First-principles data

Calculations on the (100) Y₂Pd₂Pb surface (P4/mbm) (3.9 Å film) with PBEsol yield a work function Φ of 3.45 eV.
With PBE, we obtain for the (101̄0) B4 magnesium oxide surface (5.7 Å film) an ionization potential of 5.57 eV. Experiment gives MgO (Fm-3m) an ionisation energy of 6.7 eV (MIES).
Calculations on a 2D sheet of In₂SeS (P3̄m1) (3 layers) with PBE+D3(BJ) (remark: doubtful) yield an electron affinity (EA) of 4.65 eV.
Calculations on Ta substituting for Ti in rock-salt TiN (Fm-3m) (1 in 16) with TPSS yield a DOS near EF (about ±0.4 eV) of 0.408 states/eV per atom.
With PBE, we obtain for the (010) TiIrO₄ surface (Cmmm) (9.7 Å film) a work function Φ of 5.81 eV.
With PBEsol, we obtain for a neutral Ge monovacancy in rutile germanium dioxide (P4₂/mnm) (24-atom cell) (remark: doubtful: the moment doesn't fit the electron count, so bands are partly filled on this k-mesh) a net magnetic moment of the simulation cell (spin only) of 3.664 μ_B and a largest single-site spin moment (m_max) of 0.501 μ_B.
With PBEsol, we obtain for substitutional S on the P site (site 2 of 2) in dimanganese phosphide (P6̄2m) (1 in 9) a cell parameter a of 5.936 Å, a c lattice constant of 3.268 Å, an average nearest-neighbor distance at the 9-coordinate dopant site of 2.254 Å and a change in average atomic volume of -0.475 %.
Calculations on the (100) CaAg surface (Cmcm) (8.2 Å film) with PBE yield a surface formation energy of 0.65 J/m2.
With PBE, we obtain for In₄As₃N (P4̄3m) a density of 5.650 g/cc, a nearest-neighbor distance averaged over all atoms of 2.424 Å, a cell parameter a of 5.898 Å, a mean As–neighbor distance (4 nearest neighbors) of 2.656 Å and a mean N–neighbor distance (4 nearest neighbors) of 2.285 Å.
With PBE0@PBE, we obtain for the (110) surface of rock-salt SrS (Fm-3m) (10.7 Å film) an ionization potential of 5.13 eV.
With PBE+rVV10L, we obtain for a sheet of B2CTe (P3m1) (5 layers) (remark: doubtful) a work function Φ of 3.07 eV.
Calculations on Zr2Si2SO7 (Cm) with PBE yield a CBM effective mass of 1.95 m0.